Calculated properties

| crystal | symmetry | functional | near-Fermi-level density of states (DOS, window half-width ≈ 0.2 eV) [states/eV per atom] |
|---|---|---|---|
| NbRu3 | P63/mmc | rVV10 | 1.455 |